First-principles data

HSE gives indium disilicate (space group P21/m) (-0.75% strain applied along the [100] axis) a calculated lowest direct bandgap of 4.391 eV.
GGA-PBEsol gives ZnLiSeH (space group R-3m) an electron effective mass m* of 0.46 m0.